Computed values

[PBE] corundum-type Ga₂O₃, (0001)-oriented surface, 6.7 Å thin film: EA = 4.14 eV [measured: Ga2O3 (β): electron affinity = 4 eV (bulk)]